Q: What does optB86b-vdW give for Cd4MgBeS2Se4 (Cm) (remark: doubtful: it includes the strain energy of another functional's geometry)?
A: The ΔH_mix relative to Cd2BeSSe2 (P3m1) and Cd2MgSSe2 (P3m1) is -1.235 meV atom⁻¹.